We ran r2SCAN on a nitrogen interstitial defect (N_i) in alpha-MgPd3 [I4/mmm, No. 139] and found that its binding energy (BE) of one additional N atom is -1.06 eV, its relaxation volume of one N interstitial is 10.3 Å3 and its net cell magnetic moment change ΔM for one added N atom is 0.00 μB.
We ran BEEF-vdW, on RPBE's structures on the (001) surface of Hf2Bi [I4/mmm] (slab: large) (remark: relaxed again to a volume 8% larger than its try's) and found that its H adsorption energy (BEEF-vdW) is 0.07 eV, its Cl adsorption energy (BEEF-vdW) is -2.05 eV and its ΔE_H* − ΔE_Cl* from BEEF-vdW is 2.12 eV.
When TaMn3Pt12 [P4/mmm, No. 123] is calculated with r2SCAN, the formation energy from the elements is -0.59 eV/atom.
We ran r2SCAN+rVV10 on GeI2Br [C2/m] and found that its cell volume per atom is 40.0 Å3/atom.